{"compound": "KTaO3", "space_group": "Pm-3m", "system": "at 15 GPa", "experiment": "KTaO3 (perovskite, Pm-3m) at ambient pressure: electron mass = 0.8 m_e (density-of-states, Seebeck coefficient)", "method": "DFT-PBE", "me* [m₀]": 0.39}
{"compound": "GaP", "system": "keeping the AlP lattice", "experiment": "unstrained GaP (F-43m): electron mass = 0.254 m_e", "method": "PW91", "remark": "doubtful", "me* [m₀]": 0.31}
{"compound": "RbAg₃Br₄", "space_group": "Pm3̄m", "method": "DFT-PBE", "me* [m₀]": 0.22}
{"compound": "MgO", "method": "DFT (LDA)", "me* [m₀]": 0.36}
{"compound": "2H-SnS₂", "method": "PBE+D3(BJ)", "me* [m₀]": 0.38}
{"compound": "wurtzite MgSe", "space_group": "P63mc", "method": "DFT (LDA)", "me* [m₀]": 0.18}
{"compound": "ScAl₂N₃", "space_group": "P3m1", "method": "r2SCAN+SOC", "me* [m₀]": 1.15}
{"compound": "tetragonal PtS", "system": "[001] axis strained uniaxially by -0.75%", "method": "DFT-PBE", "me* [m₀]": 1.03}
{"compound": "rutile SnO₂", "space_group": "P4₂/mnm", "system": "under biaxial strain of +1.5% in the (001) plane", "experiment": "unstrained SnO2 (P42/mnm): electron mass = 0.3 m_e (density-of-states)", "method": "revPBE+D3(BJ)", "remark": "doubtful: the gap is so narrow that the bands may be inverted", "me* [m₀]": 0.13}
{"compound": "YScGaN3", "space_group": "P3m1", "system": "-1.5% biaxial strain in the (0001) plane", "method": "DFT-PBEsol", "me* [m₀]": 0.34}
{"compound": "zincblende BP", "experiment": "electron mass = 0.67 m_e (zincblende, 300 K)", "method": "DFT-r2SCAN", "me* [m₀]": 0.30}
{"compound": "3C-SiC", "space_group": "F4̄3m", "system": "under biaxial strain of -0.5% in the (001) plane", "experiment": "unstrained SiC (cubic, F-43m): electron mass = 0.345 m_e (average mass at X valley)", "method": "GFN1-xTB (tight binding)", "me* [m₀]": 0.43}
{"compound": "AlB₂P₂As", "space_group": "I4̄m2", "method": "DFT-PBEsol", "remark": "doubtful", "me* [m₀]": 0.38}
{"compound": "KCdBi", "space_group": "P4/nmm", "method": "mBJ", "remark": "doubtful: the gap is so narrow that the bands may be inverted", "me* [m₀]": 0.19}
{"compound": "ordered Mg₀.₅Zn₀.₅Se", "space_group": "P3m1", "system": "under biaxial strain of +1% in the (0001) plane", "method": "PBEsol+D3", "me* [m₀]": 0.13}
{"compound": "AlSb", "space_group": "F-43m", "system": "+0.75% uniaxial strain along [111]", "experiment": "unstrained AlSb (F-43m): electron mass = 0.3 m_e (optical)", "method": "DFT-PBEsol", "me* [m₀]": 0.34}
{"compound": "Ba3Al3SiGe2H3", "space_group": "R3", "method": "DFT-PBE", "me* [m₀]": 0.25}
{"compound": "GaYN₂", "space_group": "P4̄m2", "method": "DFT-PBEsol", "me* [m₀]": 0.22}
{"compound": "AlN", "method": "PBE+D3(BJ)", "me* [m₀]": 0.30}
{"compound": "ordered AlP₀.₇₅As₀.₂₅", "space_group": "R3m", "method": "DFT-PBEsol", "me* [m₀]": 0.32}
{"compound": "half-Heusler HfNiSi", "method": "DFT-PBEsol", "me* [m₀]": 0.60}
{"compound": "KNbO₂", "space_group": "P6₃/mmc", "method": "DFT (LDA)", "me* [m₀]": 0.63}
{"compound": "LiYSe2", "space_group": "R-3m", "method": "DFT-PBEsol", "me* [m₀]": 0.40}
{"compound": "InAlP2", "space_group": "P-4m2", "system": "on the lattice of GaAlP2", "method": "GLLB-SC", "me* [m₀]": 0.34}